Computed values

TaPd2 intermetallic (space group #71) was studied in PBEsol, where its total magnetic moment per atom equals 0.00 μB per atom.
scandium titanium aluminum boride (ScTiAlB2) (space group #38) was studied in r2SCAN, where its total magnetic moment per atom equals 0.00 μB per atom.